formula  symmetry  system  theory  remark  result
Zr5Te6  P-3m1  W substituting for Zr (site 2 of 4), 1 in 15  SG4  -  density of states N(E) averaged over approximately EF ± 0.4 eV 0.630 states/eV per atom
trigonal Sc6IrTe2  P31m  point defect Pb_Ir, 1/6 substitution  GAM  -  density of states N(E) averaged over approximately EF ± 0.4 eV 0.990 states/eV per atom
V6WGe  Pm-3  neutral W-on-V antisite, 32-atom cell  GGA-PBEsol  -  density of states N(E) averaged over approximately EF ± 0.4 eV 0.899 states/eV per atom
monoclinic La5Ti2O12  C2/m  neutral point defect v_Ti, 38-atom host supercell  r²SCAN  -  density of states N(E) averaged over approximately EF ± 0.4 eV 1.030 states/eV per atom
tetragonal Pd2ZnIn  P4/mmm  neutral point defect In_Pd, 32-atom host supercell  HSE  -  density of states N(E) averaged over approximately EF ± 0.4 eV 0.282 states/eV per atom
monoclinic Ti6N5  C2/m  -  DFT-LDA  -  density of states N(E) averaged over approximately EF ± 0.4 eV 0.410 states/eV per atom
tetragonal Ag9ZnIn2  P4/mmm  -  BLYP  -  density of states N(E) averaged over approximately EF ± 0.4 eV 0.298 states/eV per atom
tetragonal VNbO4  I-4m2  -  r²SCAN  -  density of states N(E) averaged over approximately EF ± 0.4 eV 0.380 states/eV per atom; spin polarization near the Fermi level 91.04 %; largest local magnetic moment (spin contribution) 1.603 μB
tetragonal Hf4CuP  P4/mcc  point defect Pd_Cu, 1/4 substitution  HSE  -  density of states N(E) averaged over approximately EF ± 0.4 eV 0.624 states/eV per atom
monoclinic ordered CoNiGe0.5Si1.5  Pm  point defect Fe_Co (10-fold site), 1/8 substitution  BEEF-vdW  -  density of states N(E) averaged over approximately EF ± 0.4 eV 0.371 states/eV per atom; spin polarization near the Fermi level -4.76 %; net μ_spin per cell 0.920 μB; largest local magnetic moment (spin contribution) 0.669 μB
monoclinic FeCoNi3  Cm  -  optB86b-vdW  -  density of states N(E) averaged over approximately EF ± 0.4 eV 1.097 states/eV per atom; spin polarization near the Fermi level -60.62 %; largest local magnetic moment (spin contribution) 2.654 μB
WAl5  P6322  Lu substituting for W, 1 in 8  GGA-PBEsol  -  density of states N(E) averaged over approximately EF ± 0.4 eV 0.261 states/eV per atom
rhombohedral Mo2PtAl9  R3  -  HSE  -  density of states N(E) averaged over approximately EF ± 0.4 eV 0.309 states/eV per atom
tetragonal Pt9In2Bi  P4/mmm  point defect Sn_Bi, 1/4 substitution  r2SCAN+SOC  -  density of states N(E) averaged over approximately EF ± 0.4 eV 0.465 states/eV per atom
trigonal ordered TaW0.5Mo2.5N4  P3m1  Mo-site vanadium (site 4 of 5), 20% V substitution  HSE  -  density of states N(E) averaged over approximately EF ± 0.4 eV 0.267 states/eV per atom
hexagonal Cu6AuSn  P-6m2  -  MS2  -  density of states N(E) averaged over approximately EF ± 0.4 eV 0.307 states/eV per atom
Ta4CoP  P4/mcc  neutral H interstitial, 24-atom cell  BEEF-vdW  -  density of states N(E) averaged over approximately EF ± 0.4 eV 0.700 states/eV per atom
monoclinic Sr3La3Si4  C2  neutral point defect Sr_La (site 1 of 2), 30-atom host supercell  r²SCAN  -  density of states N(E) averaged over approximately EF ± 0.4 eV 0.620 states/eV per atom
tetragonal Ca3Ni4Cu4  I-42m  point defect Ag_Cu, 1/12 substitution  HSE  -  density of states N(E) averaged over approximately EF ± 0.4 eV 0.276 states/eV per atom
hexagonal ScV2B6  P6/mmm  point defect Mn_V, 1/12 substitution  r2SCAN+rVV10  doubtful: the cells may be in different spin or electronic states, so their differences needn't come from the stated change  density of states N(E) averaged over approximately EF ± 0.4 eV 0.242 states/eV per atom
orthorhombic ordered LaGa0.5Al2.5  Amm2  point defect Cd_Ga, 1/4 substitution  vdW-DF3-opt2  -  density of states N(E) averaged over approximately EF ± 0.4 eV 0.379 states/eV per atom
orthorhombic Ru8SeCl19Br4  Amm2  -  HSE06+D3(BJ)  -  density of states N(E) averaged over approximately EF ± 0.4 eV 0.303 states/eV per atom
Ca2LaAlN  P4/mmm  neutral Ca vacancy, 30-atom cell  GGA-PBEsol  -  density of states N(E) averaged over approximately EF ± 0.4 eV 0.758 states/eV per atom
cubic MgPdNiIn  F-43m  -  DFT-LDA  -  density of states N(E) averaged over approximately EF ± 0.4 eV 0.503 states/eV per atom
Zr3InN  Cmcm  neutral In vacancy, 30-atom cell  r²SCAN  -  density of states N(E) averaged over approximately EF ± 0.4 eV 0.585 states/eV per atom
monoclinic ScIn2Hf4N7  C2/m  point defect Ge_In, 1/4 substitution  GGA-PBEsol  -  density of states N(E) averaged over approximately EF ± 0.4 eV 0.181 states/eV per atom
monoclinic Ti3Pt4Si4  C2/m  neutral point defect v_Pt, 33-atom host supercell  rMS-RPBEl  -  density of states N(E) averaged over approximately EF ± 0.4 eV 0.509 states/eV per atom
orthorhombic CdSn7O8  Pmm2  neutral point defect v_Sn (site 3 of 4), 32-atom host supercell  rVV10  -  density of states N(E) averaged over approximately EF ± 0.4 eV 0.148 states/eV per atom
monoclinic NbWCN  Cm  neutral point defect v_W (site 2 of 2), 24-atom host supercell  r²SCAN  -  density of states N(E) averaged over approximately EF ± 0.4 eV 0.282 states/eV per atom
orthorhombic LaRh2P2  Cmme  point defect Hf_La, 1/6 substitution  SOGGA11  -  density of states N(E) averaged over approximately EF ± 0.4 eV 0.509 states/eV per atom
trigonal Zr10Ga6C  P-31m  point defect Ti_Zr (site 3 of 3), 5% Ti substitution  r²SCAN  -  density of states N(E) averaged over approximately EF ± 0.4 eV 0.751 states/eV per atom
monoclinic Pb2SnHgTe4  P2/m  -  vdW-DF2  -  density of states N(E) averaged over approximately EF ± 0.4 eV 0.272 states/eV per atom